First-principles data

BaMg2Sb2 [C2/c]
functional: GGA-PBEsol
lattice constant a: 11.40 Å
lattice constant b: 8.371 Å
lattice constant c: 8.077 Å

Ag1 Cd1 Cu1 Si1 Te4 [#82], Cu-site Pb (Pb$_{Cu}$), 12.5% Pb doping
functional: r²SCAN
lattice constant a: 6.306 Å
lattice constant c: 12.25 Å
mean distance from the doped site to its 4 nearest neighbours: 3.071 Å
change in volume per atom: 2.576 %

Pt9 Y1 Zr2 [#123], Zr-site W (W$_{Zr}$), 1 in every 4 substituted
functional: r²SCAN
lattice constant a: 4.030 Å
lattice constant c: 12.13 Å
mean distance from the doped site to its 12 nearest neighbours: 2.794 Å
change in volume per atom: -0.847 %

Au1 Ba1 S3 Sc1 [#63]
functional: GGA-PBEsol
lattice constant a: 3.937 Å
lattice constant b: 13.43 Å
lattice constant c: 9.885 Å

Mo1 S2 Se2 Ti1 [#6]
functional: r²SCAN+rVV10
lattice constant a: 5.738 Å
lattice constant b: 3.316 Å
lattice constant c: 12.65 Å

Ga9 Sc2 Ti1 [#123]
functional: r²SCAN
lattice constant a: 4.030 Å
lattice constant c: 12.10 Å

C3 W4 [#139]
functional: r²SCAN
lattice constant a: 4.319 Å
lattice constant c: 8.469 Å

K1 Tl1 [#194]
functional: r²SCAN
lattice constant a: 5.384 Å
lattice constant c: 12.41 Å

magnesium orthovanadate [#64], Mg-site Se (Se$_{Mg}$) (site 2 of 2), 1 in every 6 substituted
functional: HSE
lattice constant a: 6.045 Å
lattice constant b: 11.55 Å
lattice constant c: 8.632 Å
mean distance from the doped site to its 6 nearest neighbours: 2.349 Å
change in volume per atom: 5.244 %

Al2 Ca3 P4 [#15], P-site Se (Se$_{P}$) (6-fold site), 1 in every 16 substituted
functional: r²SCAN
lattice constant a: 12.67 Å
lattice constant b: 9.834 Å
lattice constant c: 6.443 Å
mean distance from the doped site to its 2 nearest neighbours: 2.510 Å
change in volume per atom: 0.219 %

MnTi3C2As2 [P3m1], N substituting for C (next to 3 Mn and 3 Ti), 1 in 8
functional: r²SCAN
lattice constant a: 3.199 Å
lattice constant c: 11.53 Å
mean distance from the doped site to its 6 nearest neighbours: 2.124 Å
change in volume per atom: -0.007 %

Sc5 Si2 Te1 [#69]
functional: r²SCAN
lattice constant a: 10.16 Å
lattice constant b: 10.16 Å
lattice constant c: 12.86 Å

Hg5 S3 Se3 Zn1 [#156], S-site P (P$_{S}$) (site 3 of 3), 1 in every 9 substituted
functional: r²SCAN
lattice constant a: 4.200 Å
lattice constant c: 20.87 Å
mean distance from the doped site to its 4 nearest neighbours: 2.412 Å
change in volume per atom: -0.172 %

KO3I [P21/m]
functional: GGA-PBEsol
lattice constant a: 4.318 Å
lattice constant b: 6.370 Å
lattice constant c: 7.186 Å
density: 3.759 g/cm³
mean distance to the nearest neighbour: 2.020 Å
β of the conventional cell: 106.9 °
experiment: density = 3.89 g/cm³ (monoclinic)

L12 Ni$_{3}$Ge [#221], Ge-site Ru (Ru$_{Ge}$), 1 in every 8 substituted
functional: r²SCAN
lattice constant a: 3.541 Å
mean distance from the doped site to its 12 nearest neighbours: 2.514 Å
change in volume per atom: 0.705 %

ordered Cd$_{0.375}$Hg$_{0.25}$Zn$_{0.375}$S [#156]
functional: HSE
lattice constant a: 4.037 Å
lattice constant c: 26.63 Å